{"compound": "pristine (1̄11) facet of m-HfO₂", "system": "one impact of a neutral 25 eV Ar atom, at 75° polar incidence onto a 0 K slab, trajectory passing 1.67 Å from Hf 0.9 Å below the top and 1.94 Å from O 0.4 Å below the top, depths measured from the host's highest atom, positive downward, negative above", "method": "r2SCAN molecular dynamics", "remark": "the total energy wasn't well conserved; one trajectory, not a mean", "slab kinetic energy at 1.2 fs [eV]": 0.00, "slab kinetic energy at 7.1 fs [eV]": 0.00, "slab kinetic energy at 13 fs [eV]": 0.00, "slab kinetic energy at 18.9 fs [eV]": 0.00, "slab kinetic energy at 24.8 fs [eV]": 0.00, "slab kinetic energy at 30.7 fs [eV]": 0.01}
{"compound": "clean Si(100)-p(2×2) with buckled dimers", "system": "one impact of a neutral 25 eV Xe atom, θ = 0° from the surface normal, impact parameter b = 1.79 Å (Si, top layer) and 0.84 Å (Si, depth 1.4 Å), T_slab = 0 K, depth = 0 at the topmost host atom, negative above", "method": "r2SCAN molecular dynamics", "remark": "one trajectory, not a mean", "slab kinetic energy at 1.3 fs [eV]": 0.00, "slab kinetic energy at 11.6 fs [eV]": 0.00, "slab kinetic energy at 22.3 fs [eV]": 0.01, "slab kinetic energy at 33.2 fs [eV]": 0.14, "slab kinetic energy at 44.5 fs [eV]": 0.73, "slab kinetic energy at 56.5 fs [eV]": 2.43}
{"compound": "bare (0001) surface of β-Si₃N₄ in a reconstructed form", "system": "one impact of a neutral 35 eV Ar atom, perpendicular impact aimed 0.1 Å from the highest Si atom, trajectory 0.10 Å from an Si lying 0.6 Å below the top and 1.66 Å from an N at the top, slab temperature 0 K, depth increasing into the slab from zero at the host's highest atom, negative above it", "method": "r2SCAN molecular dynamics", "remark": "one trajectory, not a mean", "slab kinetic energy at 1 fs [eV]": 0.00, "slab kinetic energy at 6 fs [eV]": 0.00, "slab kinetic energy at 11 fs [eV]": 0.01, "slab kinetic energy at 16.2 fs [eV]": 0.18, "slab kinetic energy at 22.2 fs [eV]": 7.46, "slab kinetic energy at 23.5 fs [eV]": 12.25}
{"compound": "bare (0001) face of Ru", "system": "one impact of a neutral 25 eV F atom, θ = 0° from the surface normal, impact parameter b = 0.77 Å (Ru, top layer) and 1.30 Å (Ru, depth 2.0 Å), T_slab = 0 K, depth = 0 at the topmost host atom, negative above", "method": "r2SCAN molecular dynamics", "remark": "one trajectory, not a mean", "slab kinetic energy at 28.3 fs [eV]": 7.21, "slab kinetic energy at 33 fs [eV]": 5.58, "slab kinetic energy at 37.6 fs [eV]": 4.40, "slab kinetic energy at 46.8 fs [eV]": 4.55, "slab kinetic energy at 51.6 fs [eV]": 4.81, "slab kinetic energy at 92.7 fs [eV]": 3.20}
{"compound": "SiO₂(101) (α-cristobalite), 4.9 nm⁻² single silanols + 4.9 nm⁻² added HCl", "system": "one impact of a neutral 25 eV Ar atom, incident at 0° to the surface normal, trajectory 1.69 Å from H (height 0.7 Å above the top) and 1.79 Å from a top-level O, 0 K slab, depth zero at the host's highest atom and increasing inward", "method": "r2SCAN molecular dynamics", "remark": "one trajectory, not a mean", "slab kinetic energy at 1.2 fs [eV]": 0.00, "slab kinetic energy at 7.1 fs [eV]": 0.00, "slab kinetic energy at 13 fs [eV]": 0.00, "slab kinetic energy at 18.9 fs [eV]": 0.01, "slab kinetic energy at 24.9 fs [eV]": 0.05, "slab kinetic energy at 30.9 fs [eV]": 0.11}
{"compound": "hydroxylated α-Al₂O₃(0001) with bridging OH at 15.3 per nm²", "system": "one impact of a neutral 25 eV Ar atom, incidence along the normal, b = 1.63 Å to H at height 0.8 Å above the top and b = 1.67 Å to H at height 0.8 Å above the top, aimed 0.1 Å from the highest Al atom, slab at 0 K, depths referenced to the host's highest atom, positive below, negative above", "method": "r2SCAN molecular dynamics", "remark": "the total energy wasn't well conserved; one trajectory, not a mean", "slab kinetic energy at 181.5 fs [eV]": 7.07}
{"compound": "pristine TiN(100)", "system": "one impact of a neutral 15 eV Ar atom, normal incidence (polar angle 0°), impact parameter 0.1 Å to the highest atom (N), 0.10 Å to top N and 0.10 Å to Ti 2.2 Å below the top, slab temperature 0 K, depths below the host's topmost atom, negative above", "method": "r2SCAN molecular dynamics", "remark": "one trajectory, not a mean", "slab kinetic energy at 67.3 fs [eV]": 2.15, "slab kinetic energy at 81.2 fs [eV]": 4.26, "slab kinetic energy at 93.8 fs [eV]": 5.95, "slab kinetic energy at 107.2 fs [eV]": 5.10, "slab kinetic energy at 120.3 fs [eV]": 4.83, "slab kinetic energy at 161.9 fs [eV]": 4.39}